compound, symmetry, case, functional, remark, result
Ba3Ni2O5, Cmmm, -, rigid-ion Morse (force field), doubtful: it relaxed to a cell whose proportions differ from the given one's by over 8%, atomic volume 16 A^3/atom
MnNiSi, P63/mmc, at 1.5 GPa, HISS, -, calculated band gap 0.0 eV